{"formula": "Al at the Σ13 (510)[001] symmetric tilt grain boundary in fcc Cu", "case": "substituting for Cu, 3.07 solute atoms per nm²", "xc": "r2SCAN", "minimum Al-Cu distance [Å]": 2.60, "net atomic charge of the Al solute from Bader analysis [e]": 1.31, "expansion normal to the boundary relative to the clean boundary [Å]": 0.03}